Ta2NiIrPt2Zn2 [C222, #21] was studied in SevenNet-l3i5 (machine-learned potential) (remark: doubtful), where its energy of mixing from TaIrPtZn and TaNiPtZn in the I-4m2 structure equals 0.164 meV/atom.